First-principles data

hcp Ru (20-21)[1-210] symmetric tilt boundary was studied in PBEsol + Landauer transport (remark: the same calculation in r2SCAN missed its lab check), where its specific resistance equals 0.472 fΩ m², its mean electron reflection probability equals 41.4 % and its Landauer conductance per area equals 0.8764 ×10¹⁵ S/m². the asymmetric 45.0° grain boundary (4 -4 1)/(-1 -14 10) (Σ99) in L12 Al3Sc was studied in r2SCAN + Landauer transport (remark: this method missed its lab check on pure metals' clean boundaries; a form of nearly equal energy has another resistance), where its specific resistance equals 2.05 fΩ m², its mean electron reflection probability (incident from the (4 -4 1) grain) equals 53.6 %, its mean electron reflection probability (incident from the (-1 -14 10) grain) equals 53.9 % and its Landauer conductance per area equals 0.2628 ×10¹⁵ S/m². Within PBEsol + Landauer transport, the Rh/Rh via interface, fcc (111) on both sides, with 7.1 F atoms/nm² at the interface (stacking from bottom to top, close-packed rows parallel, leads aligned) (remark: the same calculation in r2SCAN missed its lab check on sharp joins of pure metals; an idealized interface) is found to have a specific resistance of 0.397 fΩ m², a mean electron reflection probability of 46.3 % and a Landauer conductance per area of 1.164 ×10¹⁵ S/m². the (22-1)/(001) asymmetric tilt interface between two fcc Ir grains in the Σ3 misorientation about [1-10] was studied in r2SCAN + Landauer transport (remark: this method missed its lab check), where its specific resistance equals 0.485 fΩ m², its mean electron reflection probability (incident from the (22-1) grain) equals 48.2 %, its mean electron reflection probability (incident from the (001) grain) equals 50.1 % and its Landauer conductance per area equals 1.013 ×10¹⁵ S/m².